Calculated properties

| compound | symmetry | method | remark | result |
|---|---|---|---|---|
| P4/mmm PdHg (101)/P6_3/mmc Ti (0001), lattice match 2 | - | r2SCAN+rVV10 | - | work of separation 3.70 J/m²; closest atomic contact across the interface 2.63 angstrom; contact potential difference Φ(film) − Φ(substrate) 0.0239 eV |
| Pmc2_1 AlInN2 (100) [wurtzite (11-20)]/Fd-3m Si (110) heterostructure | - | r2SCAN+rVV10 with HSE06 band edges | - | hole barrier from the film into the substrate -1.27 eV; electron barrier from the substrate into the film 0.128 eV |
| La2(CN2)3 | C2/c | r²SCAN | - | calculated bandgap energy 3.17 eV |
| F-43m InAs (100)/Fm-3m CsF (100) heterostructure | - | r2SCAN+rVV10 with HSE06 band edges | - | hole barrier from the film into the substrate 4.61 eV; electron barrier from the substrate into the film -2.44 eV |
| Pm-3m SmRh (100)/Fm-3m CaO (100) | - | r2SCAN+rVV10 | - | closest atomic contact across the interface 2.15 angstrom; interface dipole potential 2.41 eV |
| P-42m AgIn5Se8 (001)/Fd-3m MgAl2O4 (100) heterostructure | - | r2SCAN+rVV10 with HSE06 band edges | - | hole barrier from the film into the substrate 2.97 eV; electron barrier from the substrate into the film -3.11 eV |
| Mo (110) on top of quartz-structured SiO2 (0001) | - | r2SCAN+rVV10 | - | interfacial separation 3.07 angstrom |
| P6_3/mmc CuScO2 (11-22)/Fd-3m Si (110) heterostructure, lattice match 4 | - | r2SCAN+rVV10 with HSE06 band edges | - | hole barrier from the film into the substrate -1.05 eV; electron barrier from the substrate into the film 1.48 eV |
| Pbcn W2C (010)/Imma MgB7 (011) | - | r2SCAN+rVV10 | this method failed a lab check: work of separation | work of separation 3.96 J/m² |
| R-3m RbSmSe2 (10-14)/P6_3/mmc MoTe2 (0001) heterostructure | - | r2SCAN+rVV10 with HSE06 band edges | 4f levels left out | hole barrier from the film into the substrate -0.0175 eV; electron barrier from the substrate into the film 1.29 eV |
| P63/mmc WS2(0001) on R-3 MgTiO3(01-12), fit 2 | - | r2SCAN+rVV10 with HSE06 band edges | - | hole barrier from the film into the substrate 2.29 eV; electron barrier from the substrate into the film -1.47 eV |
| La (001) on top of HfN (001) | - | r2SCAN+rVV10 | - | work of separation 2.09 J/m²; work of adhesion Wad (at most 2γ_metal) 1.68 J/m²; wetting angle θ 0 °; interfacial separation 2.64 angstrom |
| Fm-3m NbN(100) on P4/nmm LaOCl(001) | - | r2SCAN+rVV10 | this method failed a lab check: work of separation | work of separation 0.394 J/m² |
| P3_121 GeO2 (10-11)/R-3c Al2O3 (01-12) | - | r2SCAN+rVV10 | - | work of separation 1.87 J/m²; closest atomic contact across the interface 1.78 angstrom; interface dipole potential 1.09 eV |
| F-43m SiC(100) on Ia-3 AgSbF6(100) | - | r2SCAN+rVV10 | - | work of separation 3.59 J/m²; closest atomic contact across the interface 1.60 angstrom; interface dipole potential 0.608 eV |
| Pm-3m SrHg (111)/P-3m1 Hf2N2S (0001) | - | r2SCAN+rVV10 | - | closest atomic contact across the interface 2.49 angstrom; interface dipole potential -1.17 eV |
| Pnma SrCO3 (001)/P6_3/mmc MgMoN2 (0001) | - | r2SCAN+rVV10 | - | work of separation 1.86 J/m²; closest atomic contact across the interface 2.02 angstrom; interface dipole potential -3.33 eV |
| P4/nmm SrTiN2 (001)/F-43m GaAs (110) heterostructure | - | r2SCAN+rVV10 with HSE06 band edges | - | hole barrier from the film into the substrate -0.750 eV; electron barrier from the substrate into the film -0.139 eV |
| Fm-3m Ag (111) deposited on R-3 Y6WO12 (10-11) | - | r2SCAN+rVV10 with HSE06 band edges | this method failed a lab check: a barrier's change between two metals on one substrate | electron injection barrier 1.55 eV; hole injection barrier 2.86 eV |
| Fm-3m Pt (100)/R-3m LiCoO2 (10-14), lattice match 2 | - | r2SCAN+rVV10 | this method failed a lab check: work of separation | work of separation 1.94 J/m² |
| F-43m ZnS(110) on R-3m B6As(10-11) | - | r2SCAN+rVV10 | - | closest atomic contact across the interface 1.93 angstrom; interface dipole potential -1.22 eV |
| Pnma Ca2Ge (001)/Fm-3m SrO (100) | - | r2SCAN+rVV10 | - | work of separation 0.663 J/m²; closest atomic contact across the interface 2.34 angstrom; interface dipole potential 1.51 eV |
| RhSi | P21/c | r²SCAN | - | net magnetization 0.00 μB/atom |
| Fm-3m Al (100)/Cmce KO (110), lattice match 4 | - | r2SCAN+rVV10 | this method failed a lab check: work of separation | work of separation 1.43 J/m² |